Computed values

sX-LDA predicts that monoclinic barium phosphide BaP₃ in C2/m has a computed band gap of 0.80 eV.
PBEsol predicts that rhombohedral ordered SnS₀.₂Se₀.₄Te₀.₄ in R3m has a bulk modulus of 53 GPa.
r2SCAN predicts that monoclinic Cu₂CdSiSTe₃ in Cm (remark: without LO-TO splitting) has a top optical phonon of 432 cm-1.
LDA predicts that cubic LaOH in F4̄3m has an energy of formation of -2.42 eV/atom.